Simulation summary

Au3Cu [Pm-3m], Ga substituting for Cu, 25% Ga
functional: HSE06
average DOS within approximately ±0.4 eV of the Fermi level: 0.265 states/eV per atom

IrRh2Zn [I-4m2]
functional: r2SCAN+SOC
average DOS within approximately ±0.4 eV of the Fermi level: 0.756 states/eV per atom

orthorhombic MnFe₆Ga₆ intermetallic [Immm, #71]
functional: GGA-PBEsol
average DOS within approximately ±0.4 eV of the Fermi level: 0.542 states/eV per atom
spin polarization near the Fermi level: -34.07 %
max. atomic spin moment m_s: 3.572 μ_B

YNiP2 [I-4m2], As substituting for P, 1 in 18
functional: LDA
average DOS within approximately ±0.4 eV of the Fermi level: 0.341 states/eV per atom

CuAu-type NiPt, copper on the nickel site, site fraction 1/16
functional: HSE06
remark: doubtful: the run may have ended in a false, metastable or unconverged electronic or spin state
average DOS within approximately ±0.4 eV of the Fermi level: 0.306 states/eV per atom
spin polarization near the Fermi level: -30.12 %
total spin moment m_s of the cell: 24.39 μ_B
max. atomic spin moment m_s: 1.444 μ_B

rhombohedral VMo₆ intermetallic [R3̄m, #166], neutral molybdenum vacancy (next to 5 Mo and 3 V), 28 atoms per supercell
functional: HSE06
average DOS within approximately ±0.4 eV of the Fermi level: 0.498 states/eV per atom

tetragonal V₃CrMoAl intermetallic [I4/mmm, #139]
functional: GGA-PBEsol
average DOS within approximately ±0.4 eV of the Fermi level: 0.871 states/eV per atom
Hill-averaged shear modulus G_H: 75.86 GPa
polycrystalline Young's modulus (Hill): 201.7 GPa
maximum phonon frequency at Γ (simulation cell): 369.9 1/cm
enthalpy of mixing ΔH_mix from the P4/mmm end members V₃Cr₂Al and V₃Mo₂Al: 13.59 meV atom⁻¹
ν_H: 0.329

trigonal ordered Mg₀.₅Zn₁.₅RhSi [P3m1, #156], neutral silicon vacancy (site 1 of 2), 32 atoms per supercell
functional: TM
average DOS within approximately ±0.4 eV of the Fermi level: 0.300 states/eV per atom